Calculated properties

Q: What does DFT (PBEsol) give for Ge2ClF5 (space group I4mm)?
A: The density is 3.139 g/cm^3, the average nearest-neighbor distance is 1.921 Å, the a is 5.668 Å and the ⟨d⟩ from the Ge site to its 5 NNs is 2.032 Å.

Task: estimate the r2SCAN meta-GGA result for ZrNb2C (space group Cmmm).
Answer: density 7.332 g/cm^3, average nearest-neighbor distance 2.218 Å, a 4.794 Å, lattice parameter b 8.799 Å, cell parameter along the c axis 3.104 Å and ⟨d⟩ from the Nb site to its 2 NNs 2.158 Å

Task: estimate the r2SCAN meta-GGA result for Ti3Os (space group Immm).
Answer: density 8.793 g/cm^3, average nearest-neighbor distance 2.629 Å, a 3.110 Å, lattice parameter b 4.469 Å, cell parameter along the c axis 9.073 Å and ⟨d⟩ from the Os site to its 8 NNs 2.660 Å

Task: estimate the r2SCAN meta-GGA result for YAsV2O8 (space group I-4m2).
Answer: density 4.297 g/cm^3, average nearest-neighbor distance 1.796 Å, a 6.989 Å, cell parameter along the c axis 6.229 Å and ⟨d⟩ from the As site to its 8 NNs 2.296 Å

Q: What does DFT (PBEsol) give for Mg2SnSiN4 (space group I-4)?
A: The density is 4.274 g/cm^3, the average nearest-neighbor distance is 1.885 Å, the a is 4.713 Å, the cell parameter along the c axis is 8.796 Å and the ⟨d⟩ from the Mg site to its 4 NNs is 2.096 Å.

In the lab, AuAl (distorted MnP (B31) type, P21/m) shows a density of 11 g/cm³ (X-ray density, Guinier X-ray diffraction).
Q: What does r2SCAN meta-GGA give for AuAl (space group P6/mmm)?
A: The density is 9.659 g/cm^3, the average nearest-neighbor distance is 2.702 Å, the a is 5.566 Å, the cell parameter along the c axis is 4.306 Å and the ⟨d⟩ from the Au site to its 10 NNs is 2.744 Å.

Q: What does r2SCAN meta-GGA give for NaAlSnTeSe3 (space group P1)?
A: The density is 4.003 g/cm^3, the average nearest-neighbor distance is 2.521 Å, the a is 6.518 Å, the lattice parameter b is 6.716 Å, the cell parameter along the c axis is 6.845 Å and the mean Se–neighbor distance (2 nearest neighbors) is 2.472 Å.

Task: estimate the r2SCAN meta-GGA result for Sr2IrGaN (space group P4/mmm).
Answer: density 6.710 g/cm^3, average nearest-neighbor distance 2.505 Å, a 5.442 Å, cell parameter along the c axis 3.771 Å and ⟨d⟩ from the Ir site to its 2 NNs 1.885 Å

Q: What does rVV10 give for TiZr3S5Se3 (space group P3m1)?
A: The density is 4.207 g/cm^3, the average nearest-neighbor distance is 2.599 Å, the a is 3.691 Å, the cell parameter along the c axis is 24.04 Å and the ⟨d⟩ from the Zr site to its 6 NNs is 2.624 Å.

Task: estimate the r2SCAN meta-GGA result for WSe4 (space group P4/mcc).
Answer: density 7.312 g/cm^3, average nearest-neighbor distance 2.625 Å, a 6.019 Å, cell parameter along the c axis 6.265 Å and ⟨d⟩ from the W site to its 8 NNs 2.625 Å

Q: What does DFT (PBEsol) give for Mn5Al2 (space group R-3m) (remark: doubtful)?
A: The density is 6.874 g/cm^3, the average nearest-neighbor distance is 2.395 Å, the a is 3.990 Å, the cell parameter along the c axis is 17.27 Å and the Mn-site bond distance averaged over the first neighbor shell is 2.565 Å.

Q: What does r2SCAN meta-GGA give for Fe3Ge (space group Pm-3m) (biaxially strained by -1.6% in the (001) plane)?
A: The density is 8.201 g/cm^3, the average nearest-neighbor distance is 2.551 Å, the distance from iron to the closest atom in its first coordination shell is 2.551 Å, the longest Fe bond length in the first coordination shell is 2.597 Å and the εzz (z normal to the (001) plane) is 1.943 %.

Task: estimate the r2SCAN meta-GGA result for HgSnBi2 (space group I-42d).
Answer: density 7.941 g/cm^3, average nearest-neighbor distance 2.918 Å, a 6.787 Å, cell parameter along the c axis 13.39 Å and mean Bi–neighbor distance (4 nearest neighbors) 2.926 Å

Q: What does r2SCAN meta-GGA give for Co4Ti3Ni (space group Im-3m)?
A: The density is 7.348 g/cm^3, the average nearest-neighbor distance is 2.524 Å, the a is 5.828 Å and the ⟨d⟩ from the Ni site to its 8 NNs is 2.524 Å.

Q: What does r2SCAN meta-GGA give for Hg4BeS4Te (space group Imm2)?
A: The density is 7.097 g/cm^3, the average nearest-neighbor distance is 2.490 Å, the a is 4.063 Å, the lattice parameter b is 4.070 Å, the cell parameter along the c axis is 30.20 Å and the ⟨d⟩ from the Be site to its 4 NNs is 2.250 Å.

Task: estimate the r2SCAN meta-GGA result for LiCdCl3 (space group Pm-3m).
Answer: density 2.719 g/cm^3, average nearest-neighbor distance 2.797 Å, a 5.166 Å and ⟨d⟩ from the Li site to its 12 NNs 3.653 Å

In the lab, unstrained BaF2 (Fm-3m) shows a density of 4.88 g/cm³ (single crystal).
Task: estimate the r2SCAN meta-GGA result for fluorite-type BaF2 (biaxially strained by +1.6% in the (110) plane).
Answer: density 4.834 g/cm^3, average nearest-neighbor distance 2.679 Å, distance from barium to the closest atom in its first coordination shell 2.679 Å, longest Ba bond length in the first coordination shell 2.711 Å and εzz (z normal to the (110) plane) -1.451 %

Task: estimate the r2SCAN meta-GGA result for Sc2SiAl (space group Pmma).
Answer: density 3.282 g/cm^3, average nearest-neighbor distance 2.856 Å, a 4.328 Å, lattice parameter b 3.917 Å, cell parameter along the c axis 8.653 Å and ⟨d⟩ from the Si site to its 8 NNs 2.894 Å

Q: What does r2SCAN meta-GGA give for LaCuNiGe2 (space group I-4m2)?
A: The density is 7.640 g/cm^3, the average nearest-neighbor distance is 2.583 Å, the a is 4.206 Å, the cell parameter along the c axis is 9.984 Å and the ⟨d⟩ from the Ni site to its 4 NNs is 2.416 Å.

Task: estimate the DFT (PBEsol) result for ZnInSn (space group P4/nmm).
Answer: density 7.033 g/cm^3, average nearest-neighbor distance 2.771 Å and ⟨d⟩ from the Sn site to its 8 NNs 3.025 Å

Task: estimate the r2SCAN meta-GGA result for ordered In3P0.5Sb0.5Bi2 (space group P3m1).
Answer: density 6.498 g/cm^3, average nearest-neighbor distance 2.815 Å, a 4.640 Å, cell parameter along the c axis 22.99 Å and ⟨d⟩ from the Bi site to its 4 NNs 2.894 Å

Q: What does r2SCAN meta-GGA give for ordered SrMo0.5W0.5O3 (space group P-1)?
A: The density is 7.263 g/cm^3, the average nearest-neighbor distance is 2.132 Å, the a is 5.624 Å, the lattice parameter b is 5.624 Å, the cell parameter along the c axis is 5.625 Å and the mean Mo–neighbor distance (6 nearest neighbors) is 2.017 Å.

Task: estimate the r2SCAN meta-GGA result for Rb2AsCl5 (space group I4mm).
Answer: density 2.802 g/cm^3, average nearest-neighbor distance 2.665 Å, a 7.506 Å, cell parameter along the c axis 8.901 Å and Cl-site bond distance averaged over the first neighbor shell 2.439 Å

Q: What does DFT (PBEsol) give for SnZn3SeTe3 (space group R3m)?
A: The density is 6.274 g/cm^3, the average nearest-neighbor distance is 2.667 Å, the a is 4.142 Å, the cell parameter along the c axis is 41.50 Å and the Zn-site bond distance averaged over the first neighbor shell is 2.789 Å.

Task: estimate the r2SCAN meta-GGA result for LiZrRuAs (space group F-43m).
Answer: density 7.629 g/cm^3, average nearest-neighbor distance 2.686 Å, a 6.203 Å and ⟨d⟩ from the As site to its 8 NNs 2.686 Å

In experiments on Cu2CdGeTe4 (I-42m), the density is 6.12 g/cm³ (stannite, 300 K, X-ray) and a = 6.14 Å (tetragonal, XRD).
Task: estimate the r2SCAN meta-GGA result for Cu2CdGeTe4 (space group I-42m).
Answer: density 5.958 g/cm^3, average nearest-neighbor distance 2.614 Å, a 6.182 Å, cell parameter along the c axis 12.00 Å and ⟨d⟩ from the Cd site to its 4 NNs 2.840 Å

Task: estimate the HSE06 hybrid DFT result for AcAgOS (space group P4/nmm).
Answer: density 7.924 g/cm^3, average nearest-neighbor distance 2.567 Å, a 4.176 Å, cell parameter along the c axis 9.203 Å and ⟨d⟩ from the S site to its 4 NNs 2.680 Å

Task: estimate the r2SCAN meta-GGA result for La2Rh3Au (space group R-3m).
Answer: density 11.15 g/cm^3, average nearest-neighbor distance 2.872 Å, a 5.537 Å, cell parameter along the c axis 13.18 Å and ⟨d⟩ from the Au site to its 6 NNs 2.717 Å

Q: What does r²SCAN+D3(BJ) give for AlInSe4 (space group C2/m)?
A: The density is 5.218 g/cm^3, the average nearest-neighbor distance is 2.476 Å, the a is 22.36 Å, the lattice parameter b is 3.771 Å, the cell parameter along the c axis is 7.023 Å and the conventional-cell β is 100.4 degrees.

Task: estimate the r2SCAN meta-GGA result for La2ScAlO6 (space group P-6m2).
Answer: density 4.198 g/cm^3, average nearest-neighbor distance 2.136 Å, a 5.892 Å, cell parameter along the c axis 5.865 Å and ⟨d⟩ from the Al site to its 6 NNs 2.060 Å

Q: What does r2SCAN meta-GGA give for CaAl2Ga4 (space group I4/mmm)?
A: The density is 4.743 g/cm^3, the average nearest-neighbor distance is 2.749 Å, the a is 7.165 Å, the cell parameter along the c axis is 5.086 Å and the ⟨d⟩ from the Al site to its 10 NNs is 2.824 Å.

As measured, RhAs2 (P21/c) has a density of 8.15 g/cm³ (CoSb2 type, X-ray density, X-ray diffraction).
Task: estimate the r2SCAN meta-GGA result for RhAs2 (space group P21/c).
Answer: density 8.009 g/cm^3, average nearest-neighbor distance 2.437 Å, a 6.092 Å, lattice parameter b 6.105 Å, cell parameter along the c axis 6.178 Å and conventional-cell β 114.2 degrees